First-principles data

Compound, Case, Method, Remark, Ligand-uptake reaction energy [eV]
α-AlF3(01-12) at the pentacoordinated surface site, "reaction Al* + F* + CF3COOH(g) → Al(CF3COO)* + HF(g) at a top Al atom (originally bonded to 5 F), 1.92 nm² slab cell", rev-vdW-DF2//r2SCAN+rVV10, not checked against measurements, -0.91
HfF4(100) with one added HfF4 unit, "reaction HfH2* + F* + H2(g) → HfH3* + HF(g) at the added Hf atom (originally bonded to 6 F), 1.52 nm² slab cell", rev-vdW-DF2//r2SCAN+rVV10, not checked against measurements, 1.93
BaF2(111), "reaction Ba* + PMe3(g) → Ba(PMe3)* at a top Ba atom (originally bonded to 7 F), 1.48 nm² cell", rev-vdW-DF2//r2SCAN+rVV10, not checked against measurements, -0.46
"fluorinated monoclinic ZrO2(-111), with 18.0 F per nm²", "reaction Zr* + F* + Htfac(g) → Zr(tfac)* + HF(g) (tfac = trifluoroacetylacetonate) at a top Zr atom (originally bonded to 6 F; already out on the surface, 6.4 Å from its lattice site), in a rebuilt form of the surface, 1.33 nm² cell", r2SCAN+rVV10, "not checked against measurements; the surface has many rebuilt forms, and lower ones may exist; the surface is metastable, as it has a lower form", -0.99